Simulation summary

a supported Co3 cluster on SiO2(101) in the α-cristobalite phase (NH2 density 4.9 nm⁻²) (most stable structure located, not reacted with the substrate) was studied in r2SCAN+rVV10 (remark: this method missed its lab check; may include a change of the surface itself; the surface is metastable, as it has a lower form; the flat form isn't level; the reference is hcp Co, though this method puts fcc lower), where its E_f/atom, referenced to the bulk metal equals 2.76 eV.
Within r2SCAN+rVV10, Co_5/TiO2(110) (rutile, clean surface) (most stable structure located, not reacted with the substrate) (remark: this method missed its lab check; depends on the slab's thickness; the reference is hcp Co, though this method puts fcc lower) is found to have an E_f/atom, referenced to the bulk metal of 1.55 eV.
molybdenum cluster (n = 2) on a bare GaAs(110) substrate (lowest energy found, reactions with the surface allowed) was studied in r2SCAN+rVV10 (remark: this method missed its lab check; an atom lies within the surface; it reacts with the surface, and a lower structure may well be missing), where its E_f/atom, referenced to the bulk metal equals 2.22 eV.
Within r2SCAN+rVV10, an adsorbed Nb3 cluster on the basal plane of monolayer 1T-PtSe2 (most stable structure located, not reacted with the substrate) (remark: this method missed its lab check; rests on an intact structure that is metastable against reacting with the surface) is found to have an E_f/atom, referenced to the bulk metal of 2.43 eV and an energy released per atom on forming the adsorbed cluster from free gas-phase atoms (positive if exothermic) of 4.33 eV.
a supported 6-atom Al cluster on adsorbate-free C54-TiSi2(001) (most stable structure located, not reacted with the substrate) was studied in DFT-PBEsol (remark: the same calculation in r2SCAN+rVV10 missed its lab check; a larger cell may hold a lower, longer shape; the thin slab distorts; the surface is metastable, as it has a lower form), where its E_f/atom, referenced to the bulk metal equals -0.05 eV, its energy released per atom on forming the adsorbed cluster from free gas-phase atoms (positive if exothermic) equals 3.86 eV, its energy to split into supported clusters of 4 and 2 atoms equals 0.38 eV and its energy to split into supported clusters of 3 and 3 atoms equals 0.31 eV.
Al_6 on F-terminated TiN(111), F filling every site of the next N layer (most stable structure located, not reacted with the substrate) was studied in DFT-PBEsol (remark: the same calculation in r2SCAN+rVV10 missed its lab check; rests on an intact structure that is metastable against reacting with the surface; an idealized termination), where its E_f/atom, referenced to the bulk metal equals 1.59 eV, its energy released per atom on forming the adsorbed cluster from free gas-phase atoms (positive if exothermic) equals 2.22 eV, its energy to split into supported clusters of 4 and 2 atoms equals 3.62 eV and its energy to split into supported clusters of 3 and 3 atoms equals 3.66 eV.
Ir(111)-supported Pd5 cluster (most stable structure located, not reacted with the substrate) was studied in r2SCAN+rVV10 (remark: this method missed its lab check; this method wrongly makes the bulk metal magnetic), where its E_f/atom, referenced to the bulk metal equals 0.16 eV.
Within DFT-PBEsol, a 3-atom Ni cluster on bare RuO2(110) (lowest form found, unreacted with the surface) (remark: the same calculation in r2SCAN+rVV10 missed its lab check; rests on an intact structure that is metastable against reacting with the surface; the slab's magnetism may be an artefact) is found to have an E_f/atom, referenced to the bulk metal of 1.23 eV and an energy released per atom on forming the adsorbed cluster from free gas-phase atoms (positive if exothermic) of 4.23 eV.